Crystal & Space group & System & Method & Softest optical mode frequency at q = 0 (negative if unstable) [cm⁻¹] \\
\hline
Al3Nb3Si2C4 & P-3m1 & - & HSE & 31.62 \\
SrGeNb2O8 & C2/m & - & CHGNet 0.3.0 (machine-learned potential) & -53.33 \\
AgSrO2 & P4/mmm & -0.8% uniaxial strain along [001] & GGA-PBEsol & 91.81 \\
2H-niobium(IV) sulfide & P63/mmc & -2.4% biaxial strain in the (0001) plane & r²SCAN+D3(BJ) & 34.42 \\